[r²SCAN] BaMgPtZn2 [Imm2]: wavelength (dip in reflectance) = 430 nm, reflectance (dip in reflectance) = 45 %
[r²SCAN] La2RuRhP2O2 [P-4m2]: wavelength (dip in reflectance) = 450 nm, reflectance (dip in reflectance) = 34 %
[r²SCAN] HfRhPdCu [F-43m]: wavelength (dip in reflectance) = 490 nm, reflectance (dip in reflectance) = 47 %
[r²SCAN] ordered CuGe0.5Si0.5As2 [I-4]: wavelength (dip in reflectance) = 650 nm, reflectance (dip in reflectance) = 23 %
[r²SCAN+rVV10] CsRbTlBi [Imm2]: wavelength (dip in reflectance) = 630 nm, reflectance (dip in reflectance) = 27 %
[r²SCAN] Sr2AuZn4Ge3 [P-4m2]: wavelength (dip in reflectance) = 700 nm, reflectance (dip in reflectance) = 42 %
[r²SCAN] Y2Cu4AgGa3 [P-4m2]: wavelength (dip in reflectance) = 420 nm, reflectance (dip in reflectance) = 33 %
[r²SCAN] Sc2ZrPt3 [Cmmm]: wavelength (dip in reflectance) = 440 nm, reflectance (dip in reflectance) = 16 %
[r²SCAN+rVV10] PdBi4 [P4/nbm]: wavelength (dip in reflectance) = 700 nm, reflectance (dip in reflectance) = 63 %
[r²SCAN] Y4Ir3Pd [P4/mmm]: wavelength (dip in reflectance) = 420 nm, reflectance (dip in reflectance) = 33 %
[r²SCAN] Mn2GaSe4 [Fd-3m]: wavelength (dip in reflectance) = 670 nm, reflectance (dip in reflectance) = 17 %
[r²SCAN] Y3Zn2Al9 [Immm]: wavelength (dip in reflectance) = 470 nm, reflectance (dip in reflectance) = 60 %
[r²SCAN] YScSe2 [R-3m]: wavelength (dip in reflectance) = 410 nm, reflectance (dip in reflectance) = 5 %
[r²SCAN] Y4Pt3Cu [Pmm2]: wavelength (dip in reflectance) = 570 nm, reflectance (dip in reflectance) = 41 %
[r²SCAN] SrPd4SbAs2 [P4/mmm]: wavelength (dip in reflectance) = 570 nm, reflectance (dip in reflectance) = 44 %
[r²SCAN] Hf6BSb2 [P-62m]: wavelength (dip in reflectance) = 390 nm, reflectance (dip in reflectance) = 38 %
[r²SCAN] SrPdIn3 [I4mm]: wavelength (dip in reflectance) = 490 nm, reflectance (dip in reflectance) = 47 %
[r²SCAN] ScHfAu6 [C2/m]: wavelength (dip in reflectance) = 470 nm, reflectance (dip in reflectance) = 40 %
[r²SCAN] ErCu4Al8 [I4/mmm]: wavelength (dip in reflectance) = 650 nm, reflectance (dip in reflectance) = 63 %
[r²SCAN+rVV10] La2Sb2TeS [P4mm]: wavelength (dip in reflectance) = 580 nm, reflectance (dip in reflectance) = 27 %
[r²SCAN] SrBeAs2 [Fmm2]: wavelength (dip in reflectance) = 430 nm, reflectance (dip in reflectance) = 29 %
[r²SCAN] ErCoSi2 [Cmcm]: wavelength (dip in reflectance) = 570 nm, reflectance (dip in reflectance) = 38 %
[r²SCAN] La3Au2N [Cmcm]: wavelength (dip in reflectance) = 450 nm, reflectance (dip in reflectance) = 23 %
[r²SCAN+rVV10] KTh2Se6 [Immm]: wavelength (dip in reflectance) = 440 nm, reflectance (dip in reflectance) = 23 %
[r²SCAN] WCo3Ni4 [I4/mmm]: wavelength (dip in reflectance) = 500 nm, reflectance (dip in reflectance) = 64 %
[r²SCAN] Mg5Rh [C2/m]: wavelength (dip in reflectance) = 620 nm, reflectance (dip in reflectance) = 63 %
[r²SCAN+rVV10] La4AsTe3 [Cmmm]: wavelength (dip in reflectance) = 700 nm, reflectance (dip in reflectance) = 12 %
[r²SCAN] HfNb5C6 [C2/m]: wavelength (dip in reflectance) = 480 nm, reflectance (dip in reflectance) = 31 %
[r²SCAN] Sr5PdAu2 [I4/mcm]: wavelength (dip in reflectance) = 400 nm, reflectance (dip in reflectance) = 35 %
[r²SCAN] LiAcSi [P6_3/mmc]: wavelength (dip in reflectance) = 440 nm, reflectance (dip in reflectance) = 33 %
[r²SCAN] ScTiC2 [P6_3/mmc]: wavelength (dip in reflectance) = 420 nm, reflectance (dip in reflectance) = 30 %
[r²SCAN] LaCuGeN [P4/nmm]: wavelength (dip in reflectance) = 500 nm, reflectance (dip in reflectance) = 25 %